Calculated properties

Crystal, Space group, System, Theory, Result
tetragonal NbPd12Sc3, No. 123, "neutral Pd-on-Sc antisite defect (site 1 of 2), supercell of 32 atoms", r2SCAN, mean outward shift of the defect site's first shell of neighbours -0.006 Å; largest shift of a host atom 0.034 Å
tetragonal ordered Ta0.75Nb0.25Ru, No. 123, "Pt substitutional on Ru (site 4 of 4), doped with 6.25% platinum", r2SCAN, lattice constant a 3.031 Å; lattice constant c 27.65 Å; mean distance from the doped site to its 13 nearest neighbours 2.933 Å; change in volume per atom 0.317 %
Au2MgMn, -, "(110)-oriented slab, thickness ~9 Å, Cd replacing the outermost Mg atoms", HSE03, magnetic moment 1.2 μB/atom
tetragonal Mo2RuV3, No. 123, "(101) facet, 11.4 Å thick film", optB88-vdW, work function 4.1 eV